Si2H6* + Cl* → SiH3SiH2* + HCl* on Si-terminated tetragonal WSi2(112) at a precoverage of 8.0 Cl/nm², 1.24 nm² cell
functional: rev-vdW-DF2
remark: the layer has a lower arrangement that the search missed; the barrier may be too high, as the path starts above the reactants' lowest state; the surface itself rearranges; the layer rearranges into a higher form than its reference, and a lower one may exist; may include a further rebuilding of the surface
Si–H distance in the transition state, breaking bond: 1.79 Å
H···Cl distance in the TS geometry (bond making): 1.59 Å
ν_imag of the transition state (magnitude, slab frozen): 723 1/cm
net adsorbate charge at the transition state from Bader analysis: -0.15 e
ZPVE correction to the forward barrier height: -0.08 eV

Si2H6* + Cl* → SiH3SiH2* + HCl* step on Si-terminated NiSi2(111) bearing a Cl precoverage of 8.7 atoms per nm², 1.15 nm² cell
functional: rev-vdW-DF2
remark: the barrier may be too high, as the path starts above the reactants' lowest state; the surface itself rearranges; the layer rearranges into a higher form than its reference, and a lower one may exist; a lower path, on which other bonds change too, may exist
Si–H distance in the transition state, breaking bond: 1.92 Å
H···Cl distance in the TS geometry (bond making): 1.45 Å
ν_imag of the transition state (magnitude, slab frozen): 197 1/cm
net adsorbate charge at the transition state from Bader analysis: -0.05 e
ZPVE correction to the forward barrier height: -0.06 eV

elementary step SiH2N(C(CH3)(NCH3))(CH3)* → SiHN(C(CH3)(NCH3))(CH3)* + H* on CoSi2(110) with mixed Co/Si termination
functional: rev-vdW-DF2
Si–H distance in the transition state, breaking bond: 2.25 Å
ν_imag of the transition state (magnitude, slab frozen): 411 1/cm
net adsorbate charge at the transition state from Bader analysis: -1.08 e
ZPVE correction to the forward barrier height: -0.06 eV

dissociation of adsorbed SiH3Cl into adsorbed SiH2Cl and H on PF3-precovered Ni/Si-terminated NiSi(111) (2.6 PF3/nm²), 1.16 nm² cell
functional: rev-vdW-DF2
Si–H distance in the transition state, breaking bond: 1.61 Å
ν_imag of the transition state (magnitude, slab frozen): 219 1/cm
net adsorbate charge at the transition state from Bader analysis: -0.21 e
ZPVE correction to the forward barrier height: -0.07 eV

the reaction SiH2I2* → SiHI2* + H* on Si-terminated tetragonal MoSi2(112) precovered with 3.6 (Cp) per nm², 1.65 nm² cell
functional: rev-vdW-DF2
remark: the layer rearranges into a higher form than its reference, and a lower one may exist; the search may have missed a lower arrangement of the layer; the barrier may be too low, as DFT didn't follow the whole path
Si–H distance in the transition state, breaking bond: 1.88 Å
ν_imag of the transition state (magnitude, slab frozen): 129 1/cm
net adsorbate charge at the transition state from Bader analysis: -0.49 e
ZPVE correction to the forward barrier height: -0.12 eV

Si2H6* → SiH3SiH2* + H* elementary reaction on Si-terminated IrSi ((011) facet, axes b < a < c) with an F precoverage of 5.1 per nm², 1.57 nm² cell
functional: rev-vdW-DF2
Si–H distance in the transition state, breaking bond: 1.65 Å
ν_imag of the transition state (magnitude, slab frozen): 79 1/cm
net adsorbate charge at the transition state from Bader analysis: 0.31 e
ZPVE correction to the forward barrier height: 0.00 eV

SiHCl* → SiCl* + H* on Rh(100)
functional: rev-vdW-DF2
remark: the saddle is mainly another motion than the bond's breaking
Si–H distance in the transition state, breaking bond: 1.50 Å
ν_imag of the transition state (magnitude, slab frozen): 33 1/cm
net adsorbate charge at the transition state from Bader analysis: 0.47 e
ZPVE correction to the forward barrier height: 0.00 eV